[r2SCAN] Nb2VPt (space group P4_2/mmc): mean Bader charge (Nb) = 0.73 e, mean Bader charge (V) = 0.71 e, mean Bader charge (Pt) = -2.18 e
[r2SCAN] ZrCo6Sn6 (space group P6/mmm): electrons per atom (filled shells, Sn 5p) = 2.9, band centre from the Fermi level (filled shells, Sn 5p) = -4.02 eV
[r2SCAN] SrTcF6 (space group R-3m): nearest neighbours (Tc–F) = 1.94 Å, nearest neighbours (Sr–F) = 2.66 Å
[r2SCAN] FePd14Al (space group P4/mmm): magnetisation = 0.32 T, spin polarisation at Fermi level = -43 %